Computed values

tetragonal ordered Ge$_{0.5}$Si$_{0.5}$O$_2$ (space group P$\bar{4}$2$_1$m, tetragonal), +1.6% biaxial strain in the (001) plane, other dimensions held by DFT-r2SCAN → electron band mass 0.35 mₑ
B1 indium phosphide, +1.6% uniaxial strain along [110] by DFT-HSE06 → DOS within ~0.2 eV of E$_F$ 0.419 states/eV per atom, average Fermi velocity 8.130 10⁵ m/s, strain energy 1.200 meV/atom, applied uniaxial stress (σ > 0 for tension) 1.397 GPa
C8H14O4 (space group P1), +0.5% biaxial strain in the (010) plane by MACE-MPA-0+D3(BJ) (machine-learned potential) (remark: doubtful: it relaxed to a cell whose proportions differ from the given one's by over 8%) → strain energy 0.027 meV/atom, avg. in-plane stress (+ = tension) 0.118 GPa
tetragonal ordered AlP$_{0.5}$Sb$_{0.5}$ (space group I$\bar{4}$2d, tetragonal), -2.4% uniaxial strain along [100] by DFT-HSE06 → lattice constant c 11.65 Å, volumetric mass density 3.539 g/cm^3, ⟨d$_{NN}$⟩ 2.449 Å, minimum first-shell coordination distance d$_{min}$ of P 2.384 Å, maximum distance from P to its first-shell neighbors 2.389 Å, average strain perpendicular to the loading direction 0.803 %